Computed values

NiPd2Te2 (space group Ibam) was studied in r²SCAN, where its shear modulus equals 27 GPa and its Young's modulus equals 74 GPa.